Simulation summary

Q: What does rev-vdW-DF2 give for BHOC(CF<sub>3</sub>)(CHC(CF<sub>3</sub>)(O))(ads) → BOC(CF<sub>3</sub>)(CHC(CF<sub>3</sub>)(O))(ads) + H(ads) on Ir(211)?
A: The d<sub>TS</sub>(B-H), breaking bond is 1.26 Å, the imaginary frequency of the transition state (magnitude, rigid slab) is 485 1/cm, the net adsorbate charge at the transition state from Bader analysis is -0.16 e and the E<sub>ZPE</sub>(TS) − E<sub>ZPE</sub>(IS) is -0.07 eV.

Task: estimate the rev-vdW-DF2 result for the conversion of adsorbed BH<sub>3</sub> and adsorbed chlorine into adsorbed BH<sub>2</sub> and adsorbed HCl on Mo(321) (remark: the barrier may be too low, as DFT didn't follow the whole path).
Answer: d<sub>TS</sub>(B-H), breaking bond 3.06 Å, r(H···Cl) of the newly forming bond in the transition structure 1.32 Å, imaginary frequency of the transition state (magnitude, rigid slab) 184 1/cm, net adsorbate charge at the transition state from Bader analysis -0.74 e and E<sub>ZPE</sub>(TS) − E<sub>ZPE</sub>(IS) -0.06 eV

Task: estimate the rev-vdW-DF2 result for the dissociation of adsorbed BH<sub>2</sub>OH into adsorbed BHOH and H on W(110).
Answer: d<sub>TS</sub>(B-H), breaking bond 1.54 Å, imaginary frequency of the transition state (magnitude, rigid slab) 258 1/cm, net adsorbate charge at the transition state from Bader analysis -0.70 e and E<sub>ZPE</sub>(TS) − E<sub>ZPE</sub>(IS) -0.11 eV

Task: estimate the rev-vdW-DF2 result for the surface reaction BH<sub>3</sub>_ads → BH<sub>2</sub>_ads + H_ads on Rh(111) with 7.0 × 10¹⁴ cm⁻² of preadsorbed Cl (surface cell area 1.01 nm²).
Answer: d<sub>TS</sub>(B-H), breaking bond 2.02 Å, imaginary frequency of the transition state (magnitude, rigid slab) 89 1/cm and net adsorbate charge at the transition state from Bader analysis 0.21 e